Y3Ni6Ga2(211) surface in Im-3m (Y-terminated, with Ni (out of 3 Ni), Ni6Ga (out of Ni6Ga2) and 2 Y beneath and, on the other side, terminated by Ga (out of Ni6Ga2), with 2 Y, 2 Ni (out of 3 Ni) and 2 Ga beneath) was studied in r2SCAN meta-GGA, where its average surface energy equals 1.69 J m⁻² and its mean tensile surface stress τ (in-plane average) equals 0.9 N/m.
The (001) surface of TiRh4Zn2Al in P4/mmm (ending in ZnAl over 2 Rh and, on the other side, ending in 2 Rh over TiZn) was studied in r2SCAN meta-GGA, where its average surface energy equals 2.45 J m⁻² and its mean tensile surface stress τ (in-plane average) equals 0.9 N/m.
Within r2SCAN meta-GGA, alpha-MgPd3(001) surface in I4/mmm (terminated by 2 Pd, with MgPd beneath and, on the other side, MgPd-terminated, with 2 Pd beneath) is found to have an average surface energy of 1.60 J m⁻² and a mean tensile surface stress τ (in-plane average) of 1.8 N/m.
DyCu2Ge2(101) surface in I4/mmm (Cu-terminated, with Ge beneath and, on the other side, Dy-terminated, with Cu beneath) was studied in r2SCAN meta-GGA, where its average surface energy equals 1.51 J m⁻² and its mean tensile surface stress τ (in-plane average) equals 0.8 N/m.
ordered Zr0.5Ti0.5(011) surface in Amm2 (Ti-terminated, with Zr beneath and, on the other side, Zr-terminated, with Ti beneath) was studied in r2SCAN meta-GGA, where its average surface energy equals 1.92 J m⁻² and its mean tensile surface stress τ (in-plane average) equals 1.6 N/m.
monoclinic SrAl2O4(001) surface (Sr-terminated, with O beneath and, on the other side, O-terminated, with Al beneath) was studied in r2SCAN meta-GGA, where its average surface energy equals 1.35 J m⁻², its E − E_VBM of occupied surface states equals 0.89 eV, its onset of empty surface states below the bulk CB edge equals 0.50 eV and its mean tensile surface stress τ (in-plane average) equals -0.1 N/m.
LaNiZn(11-21) surface in P-62m (Zn-terminated, with Ni beneath and, on the other side, terminated by 2 Ni, with 2 La beneath) was studied in r2SCAN meta-GGA, where its average surface energy equals 1.02 J m⁻² and its mean tensile surface stress τ (in-plane average) equals 1.0 N/m.
Within r2SCAN meta-GGA, Ca7In3O2(010) surface in Cmmm (Ca-terminated, with In beneath and, on the other side, Ca2O-terminated, with CaIn beneath) is found to have an average surface energy of 0.70 J m⁻² and a mean tensile surface stress τ (in-plane average) of 1.0 N/m.
Within r2SCAN meta-GGA, CoPd2Pt2(101) surface in I4/mmm (Co-terminated, with Pd beneath and, on the other side, Pd-terminated, with Pt beneath) is found to have an average surface energy of 1.95 J m⁻² and a mean tensile surface stress τ (in-plane average) of 1.7 N/m.
The (10-10) surface of NdPt2B in P6222 (ending in half a plane of Pt over NdB and, on the other side, ending in half a plane of Pt over Pt) was studied in r2SCAN meta-GGA, where its average surface energy equals 1.61 J m⁻² and its mean tensile surface stress τ (in-plane average) equals 1.3 N/m.
Within r2SCAN+U, the (011) surface of Na2CoGeO4 in Pc (ending in half a plane of Na over O and, on the other side, ending in half a plane of Na over Na and O) is found to have an average surface energy of 0.81 J m⁻² and a mean tensile surface stress τ (in-plane average) of 0.1 N/m.
V10Si6C(0001) surface in P-31m (terminated by 2 V, with V3Si3 beneath and, on the other side, V3Si3-terminated, with V2C beneath) was studied in r2SCAN meta-GGA, where its average surface energy equals 2.30 J m⁻² and its mean tensile surface stress τ (in-plane average) equals 1.4 N/m.